Simulation summary

an O vacancy near the interface of orthorhombic Hf0.5Zr0.5O2(100) on amorphous SiO2 (1.8 Å into the orthorhombic Hf0.5Zr0.5O2 from interface 2, at a site bonded to 1 Hf + 2 Zr) was studied in r2SCAN (remark: one site in one model; not converged with the cell's size; the same calculation in HSE06 missed its lab check), where its (+2/+1) charge transition level above the VBM of orthorhombic Hf0.5Zr0.5O2 equals 3.05 eV.